Calculated properties

Compound	Space group	Method	Energy of formation [eV per atom]	expt.
RhGd	Pm3̄m	rev-vdW-DF2	-0.79	formation enthalpy = -140 kJ/mol (298 K, high temperature calorimetry)
TlAsS₂	P2₁/c	vdW-DF2	-0.37	-